Calculated properties

* La6SiGe2Se3 (P-1), Sn substituting for Ge, 1 in 6: GGA-PBEsol ΔE_sub 0.4 eV
* Ag3Zn4Al2 (C2/m), Cu substituting for Ag (next to 2 Ag, 4 Al and 6 Zn), 1 in 12: HSE ΔE_sub -0.1 eV
* trigonal Cd7Se5Te3Zn (P3m1), substitutional phosphorus on the selenium site (site 3 of 5), 1/15 substitution: r²SCAN ΔE_sub 2.0 eV
* InNZr2 MAX phase, substitutional boron on the nitrogen site, 1/8 substitution: r²SCAN ΔE_sub 1.9 eV